DFT results

| crystal | space group | functional | E_form [eV atom⁻¹] |
|---|---|---|---|
| CaZn4Si3 | P4/mmm | DFT-LDA | -0.18 |
| Ta5Al6 | Cmmm | r2SCAN meta-GGA | -0.23 |